Nb6VPd (I4/mmm), (100) surface, 11.4 Å film by PBEsol => density of states within about 0.2 eV of the Fermi level 1.101 states/eV per atom
ordered Sr0.7Ca0.3 (P-1, triclinic) by r2SCAN => density of states within about 0.4 eV of the Fermi level 1.165 states/eV per atom
SrMg2In9 (P4/mmm, tetragonal), neutral In-on-Mg antisite, 24-atom supercell by r2SCAN+D3(BJ)-ATM+SOC => density of states within about 0.4 eV of the Fermi level 0.407 states/eV per atom
NdY3S6 (P21/m, monoclinic), (010) facet, d_slab = 3.9 Å by PBEsol => net moment 0.30 μB per atom
TiVInC (P63mc), neutral C vacancy, 32-atom cell, from the pure elements by PBEsol => defect formation energy 3.43 eV
Au4Ag4Sn (I4/mmm, tetragonal), (110) facet, d_slab = 6.3 Å by r2SCAN (remark: doubtful) => density of states within about 0.2 eV of the Fermi level 0.388 states/eV per atom
Ba3SrTa2O9 (P-3m1), C substituting for O (6-fold site), 11.1% C by r2SCAN+rVV10 (remark: doubtful: differences from other cells or methods may come from unequal k-meshes, smearings or other settings) => largest spin moment on one atom 0.760 μB
Hf2CoNiSi2 (R3m) by LDA => density of states within about 0.4 eV of the Fermi level 1.057 states/eV per atom, largest spin moment on one atom 0.002 μB